DFT-PBEsol predicts that ScIn2Ga2N5 (Imm2, No. 44) has a lowest zone-center optical phonon frequency (negative if imaginary) of 78.84 cm-1.